Calculated properties

With r2SCAN, we obtain for Ga3ScO6 (R-3) (R-3 ordered phase, 50% dissimilar pairs) a mean atomic volume of 10.1 Å3/atom.
Calculations on Ni3Cu3Sn2 (R-3m) (P = 10 GPa) with PBE yield a mean atomic volume of 13.0 Å3/atom.
Calculations on Ir2NiCuAl4 (Cmmm) (+2.4% axial strain along [010] at fixed cross-section) with LDA yield a near-Fermi-level density of states (DOS, window half-width ≈ 0.2 eV) of 0.316 states/eV per atom, an E(ε) − E(0) of 5.834 meV/atom and a uniaxial stress σ (positive in tension) of 5.435 GPa.
Calculations on Sr2ZrSnO6 (P4/m) with MACE-MPA-0 (machine-learned potential) yield a K0 of 140 GPa.
With PBE, we obtain for Ta2Nb3CN4 (P3m1) a unit-cell edge length a of 2.975 Å, a lattice parameter c of 14.40 Å, a ρ of 10.66 g cm⁻³ and an average nearest-neighbor distance of 2.227 Å.
With PET-MAD-S 1.6 (machine-learned potential), we obtain for perovskite HgTiO3 (R-3c) (+2% axial strain along [1-100] at fixed cross-section) an E(ε) − E(0) of 4.531 meV/atom and a uniaxial stress σ (positive in tension) of 6.205 GPa.
Calculations on NaMg4LaSb4 (P2/m) (in the NaMg4LaBi4 lattice) with PBEsol+D3(BJ) yield an effective mass of electrons of 0.33 m0.
With r2SCAN, we obtain for Na2TaNbO6 (R3) (ε_biax = +1% in the (0001) plane) a mean atomic volume of 12.0 Å3/atom.